Computed values

compound & case & theory & remark & result \\
\hline
tetragonal (P42/nmc) Hf0.75Zr0.25O2 with Sc on 12.5% of the cation sites and compensating vacancies on 3.12% of the O sites & stress-free, one quasi-random Hf21Zr7Sc4O62 cell & r²SCAN+rVV10 & - & effective coordination number of Sc 6.3; average bond length of Sc 2.146 angstrom; effective coordination number of Hf 6.8; average bond length of Hf 2.141 angstrom; effective coordination number of Zr 7.0; average bond length of Zr 2.164 angstrom \\
tetragonal (P42/nmc) ZrO2 with Sc on 6.25% of the cation sites and H on 3.12% of the anion sites & stress-free, one quasi-random Zr30Sc2O62H2 cell & r²SCAN+rVV10 & - & effective coordination number of Sc 6.5; average bond length of Sc 2.138 angstrom; effective coordination number of Zr 6.7; average bond length of Zr 2.154 angstrom; effective coordination number of O 3.4; average bond length of O 2.154 angstrom \\
Sc/V co-doped tetragonal HfO₂ (P42/nmc) with 9.38% Sc and 9.38% V on the cation sites & fully relaxed Hf₂₆Sc₃V₃O₆₄ supercell, one special quasi-random structure & r²SCAN+rVV10 & the tetragonal cell is distorted, and is tetragonal only on average & effective coordination number of Sc 6.1; average bond length of Sc 2.131 angstrom; effective coordination number of Hf 6.4; average bond length of Hf 2.123 angstrom; effective coordination number of V 4.0; average bond length of V 1.750 angstrom \\